Computed values

[PET-OMat-S (machine-learned potential)] Pd2CuGa (P4/mmm), +1.6% biaxial strain in the (001) plane, other dimensions held: energy relative to the unstrained structure = 6.919 meV per atom, average in-plane stress (σ_xx + σ_yy)/2 (tensile > 0) = 4.680 GPa
[MACE-MPA-0 (machine-learned potential)] CrCu2ZnN (P4/mmm), -4.5% biaxial strain in the (001) plane, other dimensions held: energy relative to the unstrained structure = 46.89 meV per atom, average in-plane stress (σ_xx + σ_yy)/2 (tensile > 0) = -17.20 GPa
[PET-MAD-S 1.6 (machine-learned potential)] rhombohedral NiPt2Si3 (R3m), -3% biaxial strain in the (11-20) plane: energy relative to the unstrained structure = 12.64 meV per atom, average in-plane stress (σ_xx + σ_yy)/2 (tensile > 0) = -4.023 GPa
[PET-OMat-S (machine-learned potential)] cubic CoFe3N4 (P-43m), +1.5% biaxial strain in the (001) plane: energy relative to the unstrained structure = 2.568 meV per atom, average in-plane stress (σ_xx + σ_yy)/2 (tensile > 0) = 3.056 GPa
[PET-OMAD-S (machine-learned potential)] orthorhombic SnAg2Se3 (Cmc21), -4.5% biaxial strain in the (001) plane: energy relative to the unstrained structure = 21.94 meV per atom, average in-plane stress (σ_xx + σ_yy)/2 (tensile > 0) = -2.815 GPa
[GGA-PBEsol] antiperovskite SnBa3O (Pm-3m), +3.6% biaxial strain in the (110) plane, other dimensions held: energy relative to the unstrained structure = 23.34 meV per atom, average in-plane stress (σ_xx + σ_yy)/2 (tensile > 0) = 3.086 GPa
[r²SCAN] ilmenite SnCdO3, +2.4% uniaxial strain along [1-100], other dimensions held: energy relative to the unstrained structure = 6.206 meV per atom, σ (uniaxial, tension positive) = 6.255 GPa
[DFT-LDA] RuO4 (C2/c), -1% biaxial strain in the (001) plane: energy relative to the unstrained structure = 0.434 meV per atom, average in-plane stress (σ_xx + σ_yy)/2 (tensile > 0) = -0.565 GPa
[MACE-MPA-0 (machine-learned potential)] trigonal TiBaAs2O8 (P-3), +4.5% biaxial strain in the (0001) plane, other dimensions held: energy relative to the unstrained structure = 16.74 meV per atom, average in-plane stress (σ_xx + σ_yy)/2 (tensile > 0) = 3.243 GPa
[PET-OMAD-S+D3(BJ) (machine-learned potential)] trigonal SnHf2SSe5 (P3m1), +2% biaxial strain in the (0001) plane, other dimensions held: energy relative to the unstrained structure = 7.928 meV per atom, average in-plane stress (σ_xx + σ_yy)/2 (tensile > 0) = 2.683 GPa
[PET-MAD-S 1.6 (machine-learned potential)] Sc3YN2 (P63/mmc), +2.4% biaxial strain in the (0001) plane, other dimensions held: energy relative to the unstrained structure = 14.51 meV per atom, average in-plane stress (σ_xx + σ_yy)/2 (tensile > 0) = 5.550 GPa
[rVV10] SrSb4O6Br2 (I4/mmm), +1.5% biaxial strain in the (001) plane, other dimensions held: energy relative to the unstrained structure = 5.039 meV per atom, average in-plane stress (σ_xx + σ_yy)/2 (tensile > 0) = 2.792 GPa
[MACE-MPA-0 (machine-learned potential)] rhombohedral Ag3AsO4 (R3c), -0.5% uniaxial strain along [11-20]: energy relative to the unstrained structure = 0.035 meV per atom, σ (uniaxial, tension positive) = -0.141 GPa
[rev-vdW-DF2] trigonal WTaS2Te2 (P3m1), -3.6% biaxial strain in the (0001) plane: energy relative to the unstrained structure = 26.57 meV per atom, average in-plane stress (σ_xx + σ_yy)/2 (tensile > 0) = -5.512 GPa
[MEAM (force field)] orthorhombic NiFe2 (Immm), -1% biaxial strain in the (010) plane (remark: doubtful: it relaxed to a cell whose proportions differ from the given one's by over 8%): energy relative to the unstrained structure = 1.908 meV per atom, average in-plane stress (σ_xx + σ_yy)/2 (tensile > 0) = -2.697 GPa
[r²SCAN] Y6WO12 (R-3), +1% uniaxial strain along [0001]: energy relative to the unstrained structure = 0.843 meV per atom, σ (uniaxial, tension positive) = 2.159 GPa
[optPBE-vdW] trigonal ordered Ga0.5Al0.5Sb0.625As0.375 (P3m1), -2.25% biaxial strain in the (11-20) plane: energy relative to the unstrained structure = 9.751 meV per atom, average in-plane stress (σ_xx + σ_yy)/2 (tensile > 0) = -2.508 GPa
[GGA-PBEsol] triclinic SnInCuTeSe3 (P1), -1.2% uniaxial strain along [010]: energy relative to the unstrained structure = 0.373 meV per atom, σ (uniaxial, tension positive) = -0.317 GPa
[GGA-PBEsol] orthorhombic CdCu2SiTe4 (Ama2), +6.75% shear strain between [100] and [010]: energy relative to the unstrained structure = 5.765 meV per atom, shearing stress = 0.994 GPa
[EAM (force field)] L12 Co3Ti, +1.5% uniaxial strain along [111], other dimensions held: energy relative to the unstrained structure = 2.403 meV per atom, σ (uniaxial, tension positive) = 3.983 GPa
[PET-MAD-S 1.6 (machine-learned potential)] BaSrTi2O6 (P4mm), +0.8% biaxial strain in the (001) plane: energy relative to the unstrained structure = 1.566 meV per atom, average in-plane stress (σ_xx + σ_yy)/2 (tensile > 0) = 2.490 GPa
[SevenNet-l3i5 (machine-learned potential)] orthorhombic AlZn5Ag2 (Pbam), +2% biaxial strain in the (010) plane: energy relative to the unstrained structure = 1.760 meV per atom, average in-plane stress (σ_xx + σ_yy)/2 (tensile > 0) = 0.990 GPa
[r²SCAN] orthorhombic ordered Rb2Al2.5In0.5 (Imm2), +2% biaxial strain in the (001) plane, other dimensions held: energy relative to the unstrained structure = 4.503 meV per atom, average in-plane stress (σ_xx + σ_yy)/2 (tensile > 0) = 1.041 GPa
[MACE-MPA-0 (machine-learned potential)] tetragonal Pd8W (I4/mmm), +3.6% shear strain between [100] and [001]: energy relative to the unstrained structure = 5.882 meV per atom, shearing stress = 3.407 GPa
[MACE-MPA-0+D3(BJ) (machine-learned potential)] 1T-HfSe2 (P-3m1), +3.38% shear strain between [11-20] and [1-100]: energy relative to the unstrained structure = 4.275 meV per atom, shearing stress = 1.693 GPa
[PET-OMat-S+D3(BJ) (machine-learned potential)] orthorhombic AlMg2SbN4 (Pmn21), +0.75% uniaxial strain along [001]: energy relative to the unstrained structure = 0.415 meV per atom, σ (uniaxial, tension positive) = 1.486 GPa
[EAM (force field)] Fe3Co3Pt2 (Fmmm), -2.25% biaxial strain in the (010) plane, other dimensions held: energy relative to the unstrained structure = 14.44 meV per atom, average in-plane stress (σ_xx + σ_yy)/2 (tensile > 0) = -9.132 GPa
[CHGNet 0.3.0 (machine-learned potential)] tetragonal IrRu2Ti3 (I4/mmm), -1.2% biaxial strain in the (001) plane: energy relative to the unstrained structure = 1.038 meV per atom, average in-plane stress (σ_xx + σ_yy)/2 (tensile > 0) = -0.967 GPa
[DFT-LDA] orthorhombic Li2RbBrCl2 (Immm), +1.6% uniaxial strain along [010]: energy relative to the unstrained structure = 0.528 meV per atom, σ (uniaxial, tension positive) = 0.502 GPa
[EAM (force field)] monoclinic Cu5AgNi2 (C2/m), +2% biaxial strain in the (010) plane: energy relative to the unstrained structure = 5.018 meV per atom, average in-plane stress (σ_xx + σ_yy)/2 (tensile > 0) = 3.231 GPa
[r²SCAN] In4BAs3Sb2 (R3m), +1.5% biaxial strain in the (11-20) plane, other dimensions held: energy relative to the unstrained structure = 5.034 meV per atom, average in-plane stress (σ_xx + σ_yy)/2 (tensile > 0) = 1.961 GPa
[rigid-ion Morse (force field)] Ruddlesden-Popper Sr2TiO4 (I4/mmm), +3% uniaxial strain along [110]: energy relative to the unstrained structure = 6.705 meV per atom, σ (uniaxial, tension positive) = 5.015 GPa